Computed values

With r2SCAN meta-GGA, we obtain for potassium metaarsenate in Pbcn a high-frequency dielectric constant ε∞ (r2SCAN) of 2.62.